DFT results

Calculations on a neutral Nb monovacancy (v_Nb) (site 4 of 4) in trigonal Nb4VC2N3 (space group P3m1) (calculated in a cell of 40 atoms) with r2SCAN yield a D(E) averaged from about 0.4 eV below to about 0.4 eV above EF of 0.403 states/eV per atom.

With PBEsol, we obtain for tetragonal platinum palladium indium germanide (PtPd4InGe) (space group P4/mmm) a D(E) averaged from about 0.4 eV below to about 0.4 eV above EF of 0.520 states/eV per atom.

Calculations on a neutral Zn-on-Fe antisite (Zn_Fe) (14-fold site) in tetragonal Fe8Zn intermetallic (space group I4/mmm) (calculated in a cell of 27 atoms) with HSE06 yield a D(E) averaged from about 0.4 eV below to about 0.4 eV above EF of 0.370 states/eV per atom, a spin polarization around the Fermi energy of -45.48 %, a net spin magnetic moment per cell of 62.95 μB and a largest single-site spin moment (m_max) of 2.966 μB.

With r2SCAN, we obtain for a Ta-on-Zr substitution (Ta_Zr) (next to 2 C and 4 N) in triclinic Hf3Zr3CN3 (space group P1) (sublattice concentration 1/9) (remark: doubtful: the cells may differ in a second way, such as a distortion that only some of them made, so their differences needn't come from the stated change) a D(E) averaged from about 0.4 eV below to about 0.4 eV above EF of 0.576 states/eV per atom.

With OFR2, we obtain for tetragonal Ni10PbSiAs2 (space group I4/mmm) a D(E) averaged from about 0.4 eV below to about 0.4 eV above EF of 0.571 states/eV per atom.

Calculations on C substituting for P in Ni2PO5 (space group Fddd) (1 in 4) with r2SCAN yield a D(E) averaged from about 0.4 eV below to about 0.4 eV above EF of 0.351 states/eV per atom, a net spin magnetic moment per cell of 0.005 μB and a largest single-site spin moment (m_max) of 1.367 μB.

Calculations on a neutral P-on-Bi antisite (P_Bi) in hexagonal Ti2PBi (space group P63/mmc) (calculated in a cell of 32 atoms) with HSE06 yield a D(E) averaged from about 0.4 eV below to about 0.4 eV above EF of 0.396 states/eV per atom.

Calculations on a N-on-O substitution (N_O) in tetragonal ScGeO (space group P4/nmm) (sublattice concentration 1/8) with r2SCAN (remark: doubtful) yield a D(E) averaged from about 0.4 eV below to about 0.4 eV above EF of 0.178 states/eV per atom.

With rev-vdW-DF2, we obtain for Mn substituting for Co in MgY2CoC (space group P4/mmm) (1 in 6) a D(E) averaged from about 0.4 eV below to about 0.4 eV above EF of 0.573 states/eV per atom.

Calculations on a neutral La-on-Hf antisite (La_Hf) in tetragonal LaHfRh2 intermetallic (space group P4/mmm) (calculated in a cell of 32 atoms) with r2SCAN+D3(BJ)-ATM yield a D(E) averaged from about 0.4 eV below to about 0.4 eV above EF of 0.721 states/eV per atom.

Calculations on a Cl-on-S substitution (Cl_S) in cubic titanium copper sulfide (TiCu3S4) (space group P-43m) (sublattice concentration 1/16) with HSE06 yield a D(E) averaged from about 0.4 eV below to about 0.4 eV above EF of 0.493 states/eV per atom.

Calculations on a Si-on-C substitution (Si_C) in trigonal Ta2CSeTe (space group P3m1) (sublattice concentration 1/7) with rev-vdW-DF2 yield a D(E) averaged from about 0.4 eV below to about 0.4 eV above EF of 0.276 states/eV per atom.

With MS0, we obtain for hexagonal Ni2Cu7 intermetallic (space group P-62m) a D(E) averaged from about 0.4 eV below to about 0.4 eV above EF of 0.643 states/eV per atom.

With optB88-vdW, we obtain for HfZr3Se6Te2 (space group P3m1) a D(E) averaged from about 0.4 eV below to about 0.4 eV above EF of 0.195 states/eV per atom.

With r2SCAN+SOC, we obtain for a neutral Mo-on-Nb antisite in ZrNbMoN3 (space group P-3m1) (48-atom cell) a D(E) averaged from about 0.4 eV below to about 0.4 eV above EF of 0.395 states/eV per atom.

Calculations on Sr5BiAs2 (space group Fmmm) with r2SCAN+SOC yield a D(E) averaged from about 0.4 eV below to about 0.4 eV above EF of 0.291 states/eV per atom.